Simulation summary

Sr$_{3}$RuC$_{4}$ (C2/m, no. 12), (0 1 0) facet, slab thickness = 3.7 Å; GGA-PBEsol; γ$_{surf}$: 0.85 J m-2
FePt$_{2}$Au (P4/mmm, no. 123), (1 1 0) facet, slab thickness = 5.9 Å; GGA-PBEsol; γ$_{surf}$: 2.05 J m-2
HfPt$_{2}$O$_{6}$ (P$\bar{3}$1m, no. 162), (10$\bar{1}$1) facet, slab thickness = 12.5 Å; r²SCAN+D3(BJ); γ$_{surf}$: 1.86 J m-2
ordered W$_{0.25}$Mo$_{0.75}$C (Pmn2$_{1}$, no. 31), (1 0 0) facet, slab thickness = 4.3 Å; HSE06 (remark: doubtful: it includes the strain energy of another functional's geometry); γ$_{surf}$: 3.92 J m-2